First-principles data

hybrid DFT (HSE06) gives platinum tetrabromide in P2/c, No. 13 a calculated min. direct gap of 1.93 eV, a calculated energy gap including spin-orbit interaction of 1.80 eV and a calculated E$_g$^dir (with SOC) of 1.91 eV.

DFT (r2SCAN) gives zirconium diphosphate in P2$_1$/c, No. 14 a calculated min. direct gap of 5.16 eV.

hybrid DFT (HSE06) gives C$_{14}$H$_{20}$O$_4$ in P$\bar{1}$, No. 2 a calculated min. direct gap of 5.93 eV and a calculated energy gap including spin-orbit interaction of 5.93 eV.

hybrid DFT (HSE06) gives dolomite-type CaCo(CO$_3$)$_2$ a calculated min. direct gap of 4.76 eV.

hybrid DFT (HSE06) predicts that Li2PbRh2O6 in C2/m has a calculated min. direct gap of 2.68 eV, a calculated energy gap including spin-orbit interaction of 2.24 eV and a calculated E$_g$^dir (with SOC) of 2.69 eV.

hybrid DFT (HSE06) predicts that C$_{12}$H$_{20}$MgN$_2$ in P$\bar{1}$, No. 2 has a calculated min. direct gap of 2.62 eV and a calculated energy gap including spin-orbit interaction of 2.59 eV.

DFT (r2SCAN) predicts that wallisite TlPbCuAs2S5 has a calculated min. direct gap of 1.58 eV and a calculated energy gap including spin-orbit interaction of 1.37 eV.

hybrid DFT (HSE06) gives Zn$_3$OF$_4$ in Cc, No. 9 a calculated min. direct gap of 3.92 eV and a calculated energy gap including spin-orbit interaction of 3.88 eV.

r2SCAN+rVV10 gives BaGaSb$_3$ in Cc, No. 9 a calculated min. direct gap of 0.96 eV and a calculated energy gap including spin-orbit interaction of 0.79 eV.

hybrid DFT (HSE06) predicts that beta-Na$_2$CuP$_2$O$_7$ has a calculated min. direct gap of 4.33 eV.

hybrid DFT (HSE06) gives RuSrF6 in R-3m a calculated min. direct gap of 2.54 eV.

hybrid DFT (HSE06) predicts that Tb$_6$TcO$_{12}$ in R$\bar{3}$, No. 148 (remark: 4f levels left out) has a calculated min. direct gap of 1.61 eV.

r2SCAN+rVV10 gives NaMgInBr$_6$ in P$\bar{3}$1c, No. 163 a calculated min. direct gap of 3.23 eV.

hybrid DFT (HSE06) predicts that PaHSeI in R3m, No. 160 has a calculated min. direct gap of 2.26 eV.

hybrid DFT (HSE06) predicts that K$_4$Ge$_9$O$_{20}$ in I4$_1$/a, No. 88 has a calculated min. direct gap of 5.19 eV and a calculated energy gap including spin-orbit interaction of 5.17 eV.

hybrid DFT (HSE06) predicts that K2AlH4F in P4/mmm has a calculated min. direct gap of 3.72 eV and a calculated energy gap including spin-orbit interaction of 3.09 eV.

hybrid DFT (HSE06) gives Ba$_2$HOBr in Cmme, No. 67 a calculated min. direct gap of 4.83 eV and a calculated energy gap including spin-orbit interaction of 4.44 eV.

hybrid DFT (HSE06) gives Na$_3$LiBe$_2$H$_8$ in P$\bar{3}$m1, No. 164 a calculated min. direct gap of 6.22 eV and a calculated energy gap including spin-orbit interaction of 5.82 eV.

hybrid DFT (HSE06) gives RbNiCrF$_6$ in P312, No. 149 a calculated min. direct gap of 5.75 eV.

hybrid DFT (HSE06) gives Li$_2$SrAsH in Cmcm, No. 63 a calculated min. direct gap of 2.16 eV and a calculated energy gap including spin-orbit interaction of 1.77 eV.

GW (G₀W₀@r2SCAN) predicts that Sr$_2$MgGe$_2$O$_7$ in P$\bar{4}$2$_1$m, No. 113 has a calculated min. direct gap of 6.77 eV, a QP renormalization factor Z$_{VBM}$ of 0.78, a Z factor at the conduction band edge of 0.85, a calculated energy gap including spin-orbit interaction of 6.66 eV and a calculated E$_g$^dir (with SOC) of 6.76 eV.

hybrid DFT (HSE06) gives FrRb$_5$Zn$_2$O$_5$ in Cm, No. 8 a calculated min. direct gap of 2.93 eV, a calculated energy gap including spin-orbit interaction of 2.85 eV and a calculated E$_g$^dir (with SOC) of 2.93 eV.

hybrid DFT (HSE06) predicts that CoMnAlO4 in P4122 has a calculated min. direct gap of 2.72 eV.

hybrid DFT (HSE06) gives Rb2Zn3RuF12 in R-3m a calculated min. direct gap of 2.64 eV.

hybrid DFT (HSE06) predicts that BaB2S3O13 in Pnma has a calculated min. direct gap of 8.55 eV and a calculated energy gap including spin-orbit interaction of 8.48 eV.

DFT (r2SCAN) gives Li$_2$PaUO$_6$ in R$\bar{3}$, No. 148 a calculated min. direct gap of 1.66 eV and a calculated energy gap including spin-orbit interaction of 1.36 eV.

r2SCAN+rVV10 predicts that Tl$_2$CuI$_3$ in Pnnm, No. 58 has a calculated min. direct gap of 1.79 eV and a calculated energy gap including spin-orbit interaction of 1.48 eV.

r2SCAN+rVV10 predicts that Sr$_3$BiAs in P2$_1$/c, No. 14 has a calculated min. direct gap of 0.71 eV and a calculated energy gap including spin-orbit interaction of 0.59 eV.

hybrid DFT (HSE06) gives K2WSe4 in Pnma a calculated min. direct gap of 1.81 eV, a calculated energy gap including spin-orbit interaction of 1.79 eV and a calculated E$_g$^dir (with SOC) of 1.79 eV.

hybrid DFT (HSE06) predicts that C12H16BrFN2Pd in P-1 has a calculated min. direct gap of 4.48 eV and a calculated energy gap including spin-orbit interaction of 4.39 eV.

r2SCAN+U+rVV10 gives Mn$_2$(OH)$_2$BrCl in P3m1, No. 156 a calculated min. direct gap of 3.15 eV.

DFT (r2SCAN) predicts that BaP$_3$ in C2/m, No. 12 has a calculated min. direct gap of 0.27 eV.